Calculated properties

When Ba2N2I [C2/c, #15] is calculated with DFT (r2SCAN), the ⟨dNN⟩ (I site, 6-fold coordination) is 3.626 Å.